Simulation summary

r²SCAN run on HfTi2Fe2Rh3Sn3 (space group Imm2) finished: shear modulus = 63 GPa, Young's modulus = 167 GPa
r²SCAN run on GeSiO4 (space group P2/c, #13) finished: calculated band gap = 4.28 eV
r²SCAN run on InGe (space group P-3m1, #164) finished: net moment = 0.00 μB/atom
r2SCAN+rVV10 run on SnCF8 (space group P21/c, #14) finished: energy of formation = -2.34 eV/atom
r²SCAN run on Cu2TaO3 (space group P-31m, #162) finished: density = 7.37 g/cm³, energy above competing phases = 267 meV/atom, cohesive energy = 5.71 eV/atom, states at Fermi level = 0.25 per eV per atom
r²SCAN run on SrCuAsF7 (space group P21/c, #14) finished: density = 3.63 g/cm³, energy above competing phases = 43 meV/atom, cohesive energy = 4.17 eV/atom
HSE run on BiMnO4 (space group I41/amd) finished: calculated band gap = 2.14 eV
r²SCAN run on Fe4Rh3Ir9 (space group P4/mmm, #123) finished: tensile strain at the peak stress = 9 %, ideal tensile strength along a cube axis = 22.9 GPa